DFT results

With r2SCAN meta-GGA, we obtain for intermetallic Cu$_6$ZnSn (P$\bar{6}$m2, #187) a spectral position of the reflectivity minimum of 470 nm and a R$_{min}$ at the reflectivity dip of 49 %.
With r2SCAN meta-GGA, we obtain for trigonal CeLi₂F₆ (P-31m) a nearest-neighbour Li–F distance of 2.00 Å and a nearest-neighbour Ce–F distance of 2.18 Å.
With r²SCAN+rVV10, we obtain for sodium thallium indium bromide (Na$_2$Tl$_3$InBr$_6$) (C2/m, #12) an avg. Bader vol. (Na) of 10.0 Å^3, an avg. Bader vol. (Tl) of 32.5 Å^3, an avg. Bader vol. (In) of 30.2 Å^3 and an avg. Bader vol. (Br) of 39.8 Å^3.
With r2SCAN meta-GGA, we obtain for BCGdNi (P4/nmm, #129) a ΔE$_f$ of -0.54 eV/atom.
Calculations on perovskite SrTaO2N (I4/mcm) with r2SCAN meta-GGA yield a bulk-to-shear modulus ratio of 1.48, a longitudinal speed of sound of 6.80 km/s, a transverse acoustic velocity of 4.05 km/s, a mean sound speed of 4.49 km/s, a T$_D$ of 569 K and a minimum lattice contribution to the thermal conductivity of 1.5 W m-1 K-1.
With r²SCAN+U, we obtain for FMnNa$_2$O$_4$P (P2$_1$/c, #14) a magnetic moment of 0.00 μ_B/atom.
Calculations on intermetallic Mo$_2$CoNi$_6$ (C2/m, #12) with r2SCAN meta-GGA yield a highest spin moment in any atom-centred sphere of 1.36 μB.
Calculations on intermetallic BaSrPt$_{10}$ (Pmmm, #47) with r2SCAN meta-GGA yield a free-carrier plasma frequency of 4.31 eV, an RMS Fermi velocity of 5.13 ×10⁵ m/s, a ρλ of 14.6 ×10⁻¹⁶ Ω m², a ħω_p,min of 4.08 eV, a maximum Drude plasma frequency of 4.73 eV and a resistivity–mean free path product along the best axis of 11.4 ×10⁻¹⁶ Ω m².